Calculated properties

With DFT (LDA), we obtain for AlInO3 (R32) (remark: doubtful: it includes the strain energy of another functional's geometry) a formation energy per atom of -2.49 eV per atom.
With DFT (LDA), we obtain for InN3Sc2 (C2/m) (-2.4% biaxial strain in (001), no Poisson relaxation) a me* of 0.38 m0.
With DFT-PBEsol, we obtain for N8Si3Zr3 (R3) (biaxially strained by -1.2% in the (0001) plane) a harmonic average of the effective mass of holes over crystal directions of 1.472 m0, a strain energy of 4.004 meV atom⁻¹ and an avg. in-plane stress (+ = tension) of -4.237 GPa.
Calculations on As3Cr2Mn (P-3m1) with DFT-PBE (remark: doubtful: it includes the strain energy of another functional's geometry) yield a formation energy per atom of -0.18 eV per atom.